DFT results

CsHS3 (P21); r²SCAN+SOC (remark: doubtful); harmonic average of the effective mass of holes over crystal directions 2.870 m_0
Ba2RuZnO6 (Fm-3m); PBEsol+SOC (remark: not the ground state); electronic DOS in a window of about ±0.2 eV centered on the Fermi energy 0.522 states/eV per atom; highest spin moment of any atom 1.180 μ_B; highest atom-resolved orbital moment mL in absolute value 0.058 μ_B
Ga3BP4 (#38); r2SCAN meta-GGA; volume 18.0 Å³/atom
BaZn2InSn (#119); r2SCAN meta-GGA; electronic DOS in a window of about ±0.2 eV centered on the Fermi energy 0.354 states/eV per atom; directionally averaged bare plasma frequency 4.956 eV; in-plane Drude plasma frequency 5.638 eV; bare c-axis plasma frequency ωp,c 3.179 eV; orientation-averaged ρλ product 17.09 10⁻¹⁶ Ω m²; in-plane ρλ product 13.82 10⁻¹⁶ Ω m²
CdZn3Te2Se2 (#25); HSE06 hybrid DFT; volume 27.4 Å³/atom
Na2TiCrSe4 (#10); r2SCAN meta-GGA; net magnetic moment μ 0.50 μ_B/atom
Bi3SbSe2Te4 (#160); r²SCAN+D3(BJ); a-axis lattice constant 4.284 Å; cell length c 60.84 Å; density 7.300 g/cm^3; mean nearest-neighbour distance 3.000 Å; distance from bismuth to the closest atom in its first coordination shell 2.887 Å; largest Bi–ligand distance in the first coordination shell 3.264 Å
GaB2N2P (I-4m2); GGA-PBEsol; second-order elastic constant C13 135.6 GPa; second-order elastic constant C33 414.8 GPa; second-order elastic constant C44 196.7 GPa; Poisson's ratio νH in the Hill approximation 0.194; Vickers hardness (empirical model) 24.85 GPa; aggregate compressional wave velocity VP 9.974 km/s
A15 V3Ir; PET-OMAD-S (machine-learned potential) (remark: without LO-TO splitting); highest Γ-point phonon frequency 316 cm⁻¹
LiNbO3-type zinc metagermanate (#161), -1% [11-20] uniaxial strain; GGA-PBEsol; static dielectric constant κ 18.5
CaGeTe2 (#166), external pressure of 3 GPa; GGA-PBEsol; min. optical phonon freq. at Γ (imag. as negative) 94.28 cm⁻¹; average ε∞ 14.25; n_avg (long-wavelength limit, mean over directions) 3.775
Cu2GaAlSeS3 (#1); GAM; harmonic average of the effective mass of holes over crystal directions 0.703 m_0
Ti2GaN (#160); HISS; computed energy band gap 0.00 eV
YScCu (#129); MACE-MPA-0 (machine-learned potential); min. optical phonon freq. at Γ (imag. as negative) 89.43 cm⁻¹
Sc2GaN3 (#139), (001) plane strained biaxially by +2%; r2SCAN meta-GGA; volume 11.2 Å³/atom
Al3P2As (#119), +1.5% (001) biaxial strain, out-of-plane dimension fixed; GFN1-xTB (tight binding); min. optical phonon freq. at Γ (imag. as negative) 86.31 cm⁻¹